DFT results

DFT-r2SCAN predicts that cubic germanium in #227 ([100] tensile deformation with full transverse and shear relaxation) has a distance between the Ge-Ge neighbours that the load stretches most (at 0% tensile strain) of 2.460 Å, a distance between the Ge-Ge neighbours that the load stretches most (at 1% tensile strain) of 2.464 Å, a distance between the Ge-Ge neighbours that the load stretches most (at 2.5% tensile strain) of 2.471 Å, a distance between the Ge-Ge neighbours that the load stretches most (at 5% tensile strain) of 2.483 Å, a distance between the Ge-Ge neighbours that the load stretches most (at 7.5% tensile strain) of 2.498 Å and a distance between the Ge-Ge neighbours that the load stretches most (at 10% tensile strain) of 2.514 Å.